crystal	case	method	remark	harmonic wavenumber (intensity-weighted mean) [cm-1]	harmonic wavenumber with D in place of H [cm-1]
α-cristobalite SiO2(101) with 4.9 single silanols per nm²	band of the C-C stretch of CH3 bonded to C (mixed with the symmetric N-C stretch of CH2 bonded to C and N; rock of CH3 bonded to C; the higher in wavenumber of 2 such; 5 modes per cell) at the reacting site after the step O-H* + Hf(NEt2)4 → O-Hf(NEt2)3* + HNEt2, 1.6 nm² cell	r2SCAN+rVV10	such values missed their lab check in r2SCAN+rVV10; the product may have lower forms	1042	862